Simulation summary

formula & system & method & remark & NQCC C_Q for Ga-71 [MHz] \\
\hline
amorphous GaZnO_x (Ga/Zn = 1/1) & Ga atom (bonded to 5 O; to 4 O without the defect; 3.37 Å from the defect) at an O vacancy (charge +2; the missing O was bonded to 2 Ga and 1 Zn; nearest metals Zn at 1.5 Å, Ga at 2.1 Å, Ga at 2.9 Å, Zn at 3.1 Å and Ga at 3.3 Å) & HSE06 on r2SCAN geometries & such values missed their lab check; a learned potential made the glass; includes a lasting rearrangement of the glass & 20.0 \\